compound  symmetry  method  formation enthalpy [eV per atom]
Ca2BiF  P21/c  r²SCAN+rVV10  -2.2
PrNiH2  Cmcm  r2SCAN  -0.4
La2SmAl6  P6/mmm  r2SCAN  -0.5
platinum dibismuthide  P31m  r²SCAN+rVV10  -0.2